Calculated properties

| compound | space group | case | method | volume [Å^3/atom] |
|---|---|---|---|---|
| Ga2Al2P3Sb | Pm | - | PBEsol | 22.2 |
| LiCd | Pm-3m | at 1 GPa | PBE | 18.0 |